DFT results

r²SCAN+rVV10 gives one H2O molecule in a-C:H network whose H atomic fraction is 36% (represented by C₉₆H₅₄) (at the bottleneck of a single glass model, 17-ring of C atoms, centered 1.56 Å from the nearest atom of the undeformed glass, closest gas–glass pair O–H at 1.92 Å) (remark: not checked against measurements; the glass is a bond-switching model; for the intact gas, which may also react with the glass) a permeation barrier (highest point on the lowest-barrier path through the glass, relative to the free gas) of 1.04 eV, a diffusion barrier (highest point on the lowest-barrier path through the glass, relative to the lowest-energy site) of 1.62 eV and a ΔZPE (permeation barrier) of 0.10 eV.
HSE06 on r²SCAN geometries gives an O atom (bonded to 1 In, 1 Ga and 2 Zn at 1.92 to 2.36 Å) in non-crystalline InGaZnO₄ formed by cooling at 270 kelvin per picosecond (sample 7, generated by quenching, no defect introduced) (remark: such values missed their lab check; a learned potential made the glass) a ¹⁷O quadrupole coupling C_Q (eQV_zz/h) of 3.71 MHz.
r²SCAN + T-matrix and Boltzmann transport gives substitutional Sb on the Si site (SbSi) in β-Si₃N₄ (net charge +1 per defect, number density 1 x 10^20/cm^3, scattering by free charge carriers excluded) (remark: this method missed its lab check on dopants that give free carriers; the defect's scattering is probably a little low; this method makes the pure crystal's conductivity far too high) a mean defect scattering rate of 2 THz phonons of 3.1 ns⁻¹, a mean defect scattering rate of 3 THz phonons of 54 ns⁻¹, a mean defect scattering rate of 4 THz phonons of 300 ns⁻¹, a mean defect scattering rate of 6 THz phonons of 140 ns⁻¹, a mean defect scattering rate of 8 THz phonons of 130 ns⁻¹ and a mean defect scattering rate of 12 THz phonons of 120 ns⁻¹.
RPBE ΔSCF on r²SCAN+rVV10 geometries gives a Cl atom (in Cl3MoO; bonded to Mo) of reacted MoOCl4 (split into Cl3MoO (on Al and Ru) and Cl (on Al and Ru)) on bare RuAl(110) (coverage 1.00 per nm²) (remark: not checked against measurements; other products may be lower) a Cl 2p3/2 binding energy plus the adsorbate-free surface's work function minus the 2p3/2 binding energy of Cl bonded to Mo in gaseous MoOCl₄ of -3.07 eV.
r2SCAN meta-GGA predicts that substitutional Sc on the Al site (ScAl) in 2H-AlN (charge 0, atom: N with 3 Al at 1.86 to 1.88 Å and 1 Sc at 2.04 Å, 2.0 Å from the defect) has a ground-state Bader charge of N of -2.25 e and a Δq_Bader(N) relative to the pristine bulk of 0.15 e.
PBEsol + Boltzmann transport predicts that fluorite CoSi2(110) under a thin melt-quenched Al2O3 layer (50 atoms/nm² layer, averaged over 2 samples, 120 Å² surface cell) (remark: the same calculation in r2SCAN missed its lab check on pure metals; a learned potential made the layer; the bare face reconstructs in this cell) has a surface diffuseness 1 − p (0 = fully specular) of 0.802, a (ρ_film − ρ0)·t/2 for a thick film with two identical surfaces, averaged over current directions of 13.60 μΩ cm nm, a Δρ·d per surface, thick-film limit, I ∥ [1-10] of 14.22 μΩ cm nm and a Δρ·d per surface, thick-film limit, I ∥ [001] of 12.99 μΩ cm nm.
harmonic transition-state theory on RPBE//rev-vdW-DF2 gives the reaction Si2H6* → SiH3SiH2* + H* on Si-terminated C49-TiSi2(021) (axes a < c < b) a log10(k_rev/s⁻¹) at 300 °C, per site at unit coverages of 5.5 and a log10 of the probability of reaction per surface impingement from the gas at 300 °C of -7.6.
r²SCAN molecular dynamics predicts that the recoil ejection of Al from the surface of clean (100)-oriented aluminum surface (kick 50° from the outward normal at a random open azimuth to the Al atom, which has 8 Al-Al bonds to the surface and is outermost, 1.27 nm² cell at 0 K, one trajectory after a recoil of 7.923 eV) has a spin moment inside the atomic spheres of the aluminum at 10.91 fs of 0.00 Bohr magnetons, a spin moment inside the atomic spheres of the aluminum at 21.13 fs of 0.00 Bohr magnetons, a spin moment inside the atomic spheres of the aluminum at 31.61 fs of 0.00 Bohr magnetons, a spin moment inside the atomic spheres of the aluminum at 42.28 fs of 0.00 Bohr magnetons, a spin moment inside the atomic spheres of the aluminum at 54.71 fs of 0.00 Bohr magnetons and a spin moment inside the atomic spheres of the aluminum at 66.2 fs of 0.00 Bohr magnetons.
scalar-relativistic PBE0 predicts that a free pair of neutral zinc and bromine atoms (lowest electronic state found, relative to the separated-atom limit) (remark: not checked against measurements) has a two-body interaction energy at 0.25 Å separation of 10652.0 eV, a two-body interaction energy at 0.3 Å separation of 6985.8 eV, a two-body interaction energy at 0.35 Å separation of 4616.4 eV, a two-body interaction energy at 0.4 Å separation of 3192.0 eV, a two-body interaction energy at 0.45 Å separation of 2294.7 eV and a two-body interaction energy at 0.5 Å separation of 1672.1 eV.
r²SCAN+rVV10//rev-vdW-DF2 predicts that scission of surface-bound SiHCH₃ into surface-bound CH₃ and SiH on W(110) (remark: not checked against measurements) has a reaction energy with each species adsorbed separately of -0.18 eV.
rev-vdW-DF2//r²SCAN+rVV10 predicts that the etch step (*O)3Si(OH) + HCl(g) + H2O(g) → (*O)3SiCl + H2O(g) + H2O(g) (HCl replacing OH, with H2O as the proton's relay) on amorphous SiO2 with 4.1 OH per nm² (at a site where one Si atom starts bonded to O at 1.59, O at 1.61, O at 1.64, O at 1.65 Å, 1.45 nm² cell) (remark: r2SCAN+rVV10 missed its lab check on barriers; a higher saddle may lie on the way; one patch of a glass that a learned potential made; one site of one small amorphous model; the saddle covers only a later part of the step; the surface is metastable, as it has a lower form) has an energy barrier from the adsorbed state of 1.11 eV, an apparent activation barrier relative to the separated reactants of -0.02 eV and an overall energy barrier, desorption included (largest energy rise from any state to any later state) of 1.64 eV.
LAK + Boltzmann transport with a constant mean free path gives IrGe (#62) (relaxed using the r2SCAN functional, b the shortest axis and c the longest) (remark: the same calculation in r2SCAN missed its lab check; so anisotropic that a polycrystal's value can lie far from the mean) a normal Hall coefficient at 295 K (low field along a, negative for n-type conduction) of 1.52 ×10⁻¹⁰ m³/C, an ordinary RH at 295 K (H ∥ b, low-field limit, negative if electron-like) of 1.41 ×10⁻¹⁰ m³/C, a low-field ordinary Hall coeff. (295 K, B ∥ c, n-type negative) of 2.16 ×10⁻¹⁰ m³/C and a direction-averaged ordinary low-field Hall coefficient RH at 295 K (negative for electrons) of 1.70 ×10⁻¹⁰ m³/C.
r²SCAN-D4/SMD//B3LYP-D4 with 12 explicit outer waters gives the reaction [Co(H₂O)₆]²⁺ + C₃H₆NO₂⁻ ⇌ [Co(C₃H₆NO₂)(H₂O)₄]⁺ + 2 H₂O in aqueous solution (ligand, in any protonation state: β-alaninate) (remark: the same calculation in ωB97M-V/SMD missed its lab check; the method's mean absolute error on like measurements is 1.9 log units) a log10 K_assoc at T = 25 °C of 8.0.
HSE06 on r²SCAN+rVV10 geometries gives WSe₂ (3 layers, stacked AbA BcB CaC) (stacking listed bottom to top, anions in uppercase) (remark: not checked against measurements) a valence band edge Ev at the zone centre relative to the vacuum above the top surface of -5.348 eV, a wavefunction weight on layer 1 from the bottom at the valence band edge Ev of 16 %, a wavefunction weight on layer 2 from the bottom at the valence band edge Ev of 58 %, a wavefunction weight on layer 3 from the bottom at the valence band edge Ev of 26 %, a conduction band minimum at 0.53 of the way along Γ–K relative to the top vacuum level of -3.577 eV and a proportion of the conduction-band-edge state localised in layer 1 from the bottom of 36 %.
CCSD(T)//ωB97X-D3(BJ) gives the gas-phase dissociation SnH2(NCMe) → SnH(NCMe) + H (NCMe: acetonitrile) (remark: not checked against measurements) a BDE(0 K) of 2.71 eV.
LAK on r²SCAN geometries predicts that an O atom (bonded to 1 In, 1 Ga and 1 Zn at 1.86 to 2.29 Å) in amorphous In-Ga-Zn-O (In:Ga:Zn = 2:1:1) (sample 7, generated by quenching, no defect introduced) (remark: such values missed their lab check; a learned potential made the glass) has a ¹⁷O quadrupole coupling C_Q (eQV_zz/h) of 4.61 MHz.